compound	symmetry	case	theory	remark	equilibrium Ea for Ta-vacancy-assisted diffusion from the ground-state site, Ta-rich [eV]	activation energy for Ta-vacancy-mediated diffusion at equilibrium under N-rich conditions, referenced to the most stable site [eV]
trigonal ditantalum nitride (Ta₂N)	P3̄1m	Ru in solid solution, rich limits from the elemental reference phases or the onset of spontaneous vacancy formation, neglecting secondary compound phases	PBEsol on r2SCAN geometries	the same calculation in r2SCAN missed its lab check	5.61	4.03
tetragonal Ta₄N₃	I4/mmm	Cu in solid solution, ordered alloy, X-rich limits defined by the elements or vacancy instability, phase diagram restricted to this compound and its elements	optB86b-vdW on r2SCAN geometries	the same calculation in r2SCAN missed its lab check	4.59	3.80